crystal	symmetry	method	remark	Debye temperature from elastic constants [K]
monoclinic In4AgAu7Bi2Sb2	Cm	PET-OMAD-S (machine-learned potential)	-	120.7
monoclinic La3Rh2In3	C2/m	DFT (PBEsol)	-	230.1
monoclinic MnAuO3	P21/m	DFT (PBEsol)	not the ground state	321.5
La5Si2O12	C2/m	DFT (PBEsol)	-	426.2